PBEsol predicts that ZrNbTi2Si4 (Pm, No. 6) has a V/N of 15.4 Å^3/atom.